When Mo₃NbS₄Se₄ in P3m1 is calculated with r2SCAN+rVV10, the theoretical energy band gap is 0.0 eV.
When Pb3Sn2TiO9 in Pm is calculated with SCAN, the electron effective mass m* is 0.45 m_0.